Calculated properties

amorphous InGaZnO4 with a low mass density of 5.24 g cm⁻³, Zn atom (bonded to 4 O; 3.91 Å from the defect) at interstitial H (charge -1; as H on metal; nearest metals In at 1.9 Å, In at 2.1 Å, Ga at 3.1 Å, Zn at 3.3 Å and Zn at 3.5 Å)
functional: LAK on r2SCAN geometries
remark: such values missed their lab check; a learned potential made the glass; usually not the lowest form at this charge
C_Q (e²qQ/h) of ⁶⁷Zn: 23.2 MHz